Formula	Space group	Case	Theory	Average DOS within approximately ±0.4 eV of the Fermi level [states/eV per atom]
AgTa2Sb3	P-4m2	neutral Sb vacancy (8-fold site), 24-atom cell	r2SCAN meta-GGA	0.615
orthorhombic SnSi3CGe3	#25	neutral Sn_{Si} center (next to 2 C), periodic cell with 32 atoms	DFT-LDA	0.165